DFT results

[PBEsol] CsAuTe [Pmma], -2.4% biaxial strain in the (001) plane: distance from gold to the furthest atom in its first coordination sphere = 2.620 Å, relative change in the (001) interplanar spacing = 2.406 %
[PBE] Au6In4SnBi [C2/m], -2.4% biaxial strain in the (010) plane: distance from gold to the furthest atom in its first coordination sphere = 3.156 Å, relative change in the (010) interplanar spacing = 2.996 %
[PBE+D3(BJ)] AuSbPI [Pmc21], at 1 GPa: distance from gold to the furthest atom in its first coordination sphere = 2.859 Å, dilatation ΔV/V = -1.564 %
[PBEsol] Pd5AuSn2 [Amm2], at 8 GPa: distance from gold to the furthest atom in its first coordination sphere = 2.886 Å, dilatation ΔV/V = -4.040 %
[r²SCAN] ThAu [Cmcm], +1% biaxial strain in the (001) plane: distance from gold to the furthest atom in its first coordination sphere = 3.316 Å, relative change in the (001) interplanar spacing = -1.196 %
[PBEsol] PdAu7 [Cmmm], -1% uniaxial strain along [100]: distance from gold to the furthest atom in its first coordination sphere = 2.907 Å, average transverse strain = 0.450 %
[PBEsol] Au2AgSn [Amm2], +4.5% uniaxial strain along [001]: distance from gold to the furthest atom in its first coordination sphere = 3.230 Å, average transverse strain = -1.776 %
[PBEsol] AuCu3Sn4 [P2/m], +0.5% biaxial strain in the (001) plane: distance from gold to the furthest atom in its first coordination sphere = 2.814 Å, relative change in the (001) interplanar spacing = -0.663 %